We ran r2SCAN+rVV10 on monoclinic NaSn8Ge22MoTe32 (space group #8) and found that its formation energy is -0.10 eV/atom.